According to PBEsol ΔSCF on r2SCAN geometries, the vacancy-oxygen pair (VGa–OP) in zincblende GaP (charge -2, atom: Ga with 1 O at 1.99 Å and 3 P at 2.38 to 2.40 Å, 2.0 Å from the defect) (remark: such values missed their lab check, which had only other elements; one k-point can split like atoms by about 0.3 eV; it probably gave Ga-O's shift in GaAs the wrong sign) has a core-level Ga 2p binding-energy shift (relative to the perfect crystal) of -0.09 eV.

At the RPBE//r2SCAN+rVV10 level, the reaction O-H* + AlMe2(OiPr) → O-AlMe(OiPr)* + CH4 (first ligand exchange) on hydroxylated wurtzite ZnO(10-10), with 3.0 terminal OH, 3.0 bridging OH and 3.0 H2O per nm² (1.34 nm² cell) (remark: not checked against measurements) shows an adsorption energy before reaction (negative if bound) of -0.56 eV, a reaction energy (from the separated reactants to the separated products) of -1.10 eV, a reaction energy (from the separated reactants to the separated products, at the best site found) of -2.11 eV, a reaction energy (from the separated reactants to the adsorbed products, before desorption) of -0.90 eV and a desorption energy of the gaseous product of -0.21 eV.